Simulation summary

| formula | space group | system | theory | remark | ΔEf [eV] |
|---|---|---|---|---|---|
| InGa6AlP8 | P1 | neutral P vacancy (site 4 of 8), 32-atom cell, from the pure elements | DFT (LDA) | doubtful: it includes the strain energy of another functional's geometry | 2.53 |